Crystal; Space group; System; Method; Remark; Result
Pd4CuIn5; P3m1; +1% biaxial strain in the (0001) plane; DFT (PBEsol); -; "density of states within about 0.2 eV of the Fermi energy 0.431 states/eV per atom; strain energy per atom 0.818 meV atom⁻¹; half-trace of the in-plane stress tensor (compression negative) 0.819 GPa"
Ag3Pt4Sn; I4/mmm, tetragonal; under biaxial strain of +2.4% in the (110) plane; SG4; doubtful: the k-mesh, or the interpolation on it, may be too coarse; density of states within about 0.2 eV of the Fermi energy 0.374 states/eV per atom
CaFeGe2Ir; I-4m2, tetragonal; under biaxial strain of +1.5% in the (100) plane; r2SCAN meta-GGA; -; "density of states within about 0.2 eV of the Fermi energy 0.526 states/eV per atom; DOS spin polarization near EF -9.09 %; largest on-site spin moment 2.838 μ_B; strain energy per atom 4.283 meV atom⁻¹; half-trace of the in-plane stress tensor (compression negative) 2.575 GPa"
BiHg2InSr; C2/m, monoclinic; under biaxial strain of -1% in the (010) plane; vdW-DF; doubtful; density of states within about 0.2 eV of the Fermi energy 0.228 states/eV per atom
B2 CuZn; -; +1.5% biaxial strain in (111), no Poisson relaxation; DFT-LDA; -; "density of states within about 0.2 eV of the Fermi energy 0.235 states/eV per atom; ⟨vF⟩ 13.21 10⁵ m/s; strain energy per atom 6.485 meV atom⁻¹; half-trace of the in-plane stress tensor (compression negative) 5.583 GPa"
Zr2VNi3; R-3m; -; r2SCAN+rVV10; -; density of states within about 0.2 eV of the Fermi energy 1.218 states/eV per atom
CoGaSc2; P4/mmm, tetragonal; -; WC; -; "density of states within about 0.2 eV of the Fermi energy 0.515 states/eV per atom; ⟨vF⟩ 4.015 10⁵ m/s; DOS spin polarization near EF 13.91 %; largest on-site spin moment 0.735 μ_B"
In2GaTe2S; P4mm; at 2 GPa; r2SCAN+D3(BJ); -; density of states within about 0.2 eV of the Fermi energy 0.363 states/eV per atom
AgSbSn; P3m1, trigonal; +1% biaxial strain in (0001), no Poisson relaxation; r2SCAN meta-GGA; -; "density of states within about 0.2 eV of the Fermi energy 0.426 states/eV per atom; ⟨vF⟩ 8.335 10⁵ m/s; strain energy per atom 1.603 meV atom⁻¹; half-trace of the in-plane stress tensor (compression negative) 1.048 GPa"
LaZrAs2; R-3m; -; DFT (PBEsol); -; "density of states within about 0.2 eV of the Fermi energy 0.443 states/eV per atom; ⟨vF⟩ 5.500 10⁵ m/s"
Ag4AuCuSn4; Pm, monoclinic; 4 GPa; SCAN; -; density of states within about 0.2 eV of the Fermi energy 0.288 states/eV per atom
GaSc; Pnma, orthorhombic; with the lattice vectors of ScSi; r2SCAN+SOC; -; density of states within about 0.2 eV of the Fermi energy 0.683 states/eV per atom
C5Ti2WZr2; R3m, rhombohedral; +2% axial strain in the [0001] direction; r2SCAN meta-GGA; -; "density of states within about 0.2 eV of the Fermi energy 0.203 states/eV per atom; strain energy per atom 6.142 meV atom⁻¹; uniaxial normal stress (compression negative) 8.752 GPa"
MnFeGe; Pmmn; at 6 GPa; rev-vdW-DF2+SOC; -; "density of states within about 0.2 eV of the Fermi energy 0.622 states/eV per atom; largest on-site spin moment 2.730 μ_B; largest single-atom μ_orb (magnitude) 0.061 μ_B"
AsS4Ti; P2/m, monoclinic; -; WC; -; density of states within about 0.2 eV of the Fermi energy 0.422 states/eV per atom
Al2Au5; I4/mmm, tetragonal; 2.5 GPa; r2SCAN+SOC; doubtful: it relaxed to a cell whose proportions differ from the given one's by over 8%; density of states within about 0.2 eV of the Fermi energy 0.265 states/eV per atom